[PBEsol+DMFT at 600 K, paramagnetic] Na5Fe3O8 (C2/m), double counting: following, kelvin: 600: DMFT band gap in the paramagnetic phase = 0.9 eV, largest long-lived local moment along one axis in paramagnetic DMFT = 4.7 μ_B, largest single-axis instantaneous local moment from dynamical mean-field theory = 4.69 μ_B
[PBEsol+DMFT at 600 K, paramagnetic] KCrP2Se7 (C2), double counting: following, kelvin: 600: DMFT band gap in the paramagnetic phase = 1.6 eV, largest long-lived local moment along one axis in paramagnetic DMFT = 3.2 μ_B, largest single-axis instantaneous local moment from dynamical mean-field theory = 3.42 μ_B
[PBEsol+DMFT at 600 K, paramagnetic] iron(II) oxide (I-4m2), double counting: following, kelvin: 600: DMFT band gap in the paramagnetic phase = 1.2 eV, largest long-lived local moment along one axis in paramagnetic DMFT = 3.8 μ_B, largest single-axis instantaneous local moment from dynamical mean-field theory = 3.85 μ_B
[PBEsol+DMFT at 600 K, paramagnetic] orthorhombic perovskite sodium manganese trifluoride, double counting: following, kelvin: 600: DMFT band gap in the paramagnetic phase = 6.1 eV, largest long-lived local moment along one axis in paramagnetic DMFT = 4.9 μ_B, largest single-axis instantaneous local moment from dynamical mean-field theory = 4.92 μ_B
[PBEsol+DMFT at 600 K, paramagnetic] BaMn2O3 (Immm), double counting: following, kelvin: 600: DMFT band gap in the paramagnetic phase = 2.7 eV, largest long-lived local moment along one axis in paramagnetic DMFT = 4.8 μ_B, largest single-axis instantaneous local moment from dynamical mean-field theory = 4.83 μ_B
[PBEsol+DMFT at 600 K, paramagnetic] SrCrCl4 (I4/mcm), double counting: following, kelvin: 600: DMFT band gap in the paramagnetic phase = 2.8 eV, largest long-lived local moment along one axis in paramagnetic DMFT = 4.0 μ_B, largest single-axis instantaneous local moment from dynamical mean-field theory = 4.03 μ_B
[PBEsol+DMFT at 600 K, paramagnetic] LiMnRuBr6 (P312), double counting: following, kelvin: 600: DMFT band gap in the paramagnetic phase = 0.4 eV, largest long-lived local moment along one axis in paramagnetic DMFT = 4.8 μ_B
[PBEsol+DMFT at 600 K, paramagnetic] CdCr2Te4 (Fd-3m), double counting: following, kelvin: 600: DMFT band gap in the paramagnetic phase = 0.4 eV, largest long-lived local moment along one axis in paramagnetic DMFT = 3.4 μ_B, largest single-axis instantaneous local moment from dynamical mean-field theory = 3.60 μ_B
[PBEsol+DMFT at 600 K, paramagnetic] Ni2SeBr2 (P-3m1), double counting: following, kelvin: 600: DMFT band gap in the paramagnetic phase = 2.7 eV, largest long-lived local moment along one axis in paramagnetic DMFT = 1.8 μ_B, largest single-axis instantaneous local moment from dynamical mean-field theory = 1.86 μ_B
[PBEsol+DMFT at 600 K, paramagnetic] MnB2O4 (C2/c), double counting: following, kelvin: 600: DMFT band gap in the paramagnetic phase = 6.2 eV, largest long-lived local moment along one axis in paramagnetic DMFT = 4.9 μ_B, largest single-axis instantaneous local moment from dynamical mean-field theory = 4.89 μ_B
[PBEsol+DMFT at 600 K, paramagnetic] Sr2CrRuO6 (R-3), double counting: following, kelvin: 600: DMFT band gap in the paramagnetic phase = 1.2 eV, largest long-lived local moment along one axis in paramagnetic DMFT = 2.8 μ_B, largest single-axis instantaneous local moment from dynamical mean-field theory = 3.03 μ_B
[PBEsol+DMFT at 600 K, paramagnetic] CrNbVO6 (P-421m), double counting: following, kelvin: 600: DMFT band gap in the paramagnetic phase = 0.6 eV, largest long-lived local moment along one axis in paramagnetic DMFT = 2.9 μ_B, largest single-axis instantaneous local moment from dynamical mean-field theory = 3.07 μ_B
[PBEsol+DMFT at 600 K, paramagnetic] Li2CoO3 (C2/m), double counting: following, kelvin: 600: DMFT band gap in the paramagnetic phase = 0.3 eV, largest long-lived local moment along one axis in paramagnetic DMFT = 1.0 μ_B, largest single-axis instantaneous local moment from dynamical mean-field theory = 1.55 μ_B
[PBEsol+DMFT at 600 K, paramagnetic] KBaRuO4 (P4/nmm), double counting: following, kelvin: 600: DMFT band gap in the paramagnetic phase = 0.0 eV, largest long-lived local moment along one axis in paramagnetic DMFT = 2.0 μ_B, largest single-axis instantaneous local moment from dynamical mean-field theory = 2.43 μ_B
[PBEsol+DMFT at 600 K, paramagnetic] ThV2O6 (C2/m), double counting: following, kelvin: 600: DMFT band gap in the paramagnetic phase = 0.0 eV, DMFT mass enhancement = 6.1, Sommerfeld constant per formula unit calculated within DMFT = 67.6 mJ/(mol K²), largest long-lived local moment along one axis in paramagnetic DMFT = 1.0 μ_B, largest single-axis instantaneous local moment from dynamical mean-field theory = 1.54 μ_B
[PBEsol+DMFT at 600 K, paramagnetic] PbMn2O3 (C2/c), double counting: following, kelvin: 600: DMFT band gap in the paramagnetic phase = 3.0 eV, largest long-lived local moment along one axis in paramagnetic DMFT = 4.8 μ_B, largest single-axis instantaneous local moment from dynamical mean-field theory = 4.83 μ_B